formula & symmetry & case & method & remark & result \\
\hline
AgCu$_2$Sn & Pmm2 & zinc substituting for tin (ZnSn) (site 2 of 2), 12.5% Zn & PBEsol & - & a-axis lattice constant 4.440 Å; cell length b 5.581 Å; lattice parameter c 4.884 Å; average distance from the impurity site to the 12 nearest atoms 2.707 Å; change in average atomic volume -1.723 % \\
TiMoWSnS$_8$ & P$\bar{1}$ & - & r²SCAN+rVV10 & - & density of states N(E) averaged over approximately E$_F$ ± 0.4 eV 0.437 states/eV per atom \\
Co6NiRuSi16 & Fm-3m & - & PBE & - & density of states N(E) averaged over approximately E$_F$ ± 0.4 eV 0.332 states/eV per atom \\
monoclinic AlNbO$_4$(0 0 1) slab & - & 18.5 Å film & PET-OMat-S (machine-learned potential) & - & surface energy per unit area 0.68 J m-2 \\
Ta$_2$NbRu$_3$ & P4/mmm & neutral tantalum vacancy (VTa), 24-atom cell & PW91 & doubtful: the average over energy may be far from the value at the Fermi level itself, and can even change the other way & density of states N(E) averaged over approximately E$_F$ ± 0.4 eV 0.750 states/eV per atom \\
ordered Sb$_2$S$_{1.5}$Te$_{1.5}$ & Cm & two-dimensional structure, 1 layer & PBE+D3(BJ) & - & E$_{form}$ -0.12 eV atom⁻¹ \\
Ir$_2$B$_3$(1 0 0) slab & C2/m & 5.2 Å film & optB88-vdW & doubtful: it includes the strain energy of another functional's geometry & surface energy per unit area 1.94 J m-2 \\
6H-Ba$_4$Ta$_2$O$_9$ & P6$_3$/m & molybdenum substituting for tantalum (MoTa), 1 in 4 & PBEsol & - & total spin moment per cell 1 μB \\
Hg5Se2Te3 & C2 & (100) surface, 10.3 Å film & PBE & doubtful: the cells may differ in a second way, such as a distortion that only some of them made, so their differences needn't come from the stated change & surface energy per unit area 0.19 J m-2 \\
GaNbO$_4$(1 0 0) slab & I$\bar{4}$m2 & 5.7 Å film & PBEsol & - & mean distance to the closest neighbouring atom 1.885 Å; distance between the top and bottom atomic planes of the slab 4.699 Å; shortest nearest-neighbor distance 1.815 Å \\
MnP-type ZrTe(1 0 0) slab & - & 3.7 Å film & PBE & - & surface energy per unit area 1.21 J m-2 \\
C11b Cr$_2$Al & - & - & PET-OMat-S (machine-learned potential) & - & atomic volume 12.9 Å^3/atom \\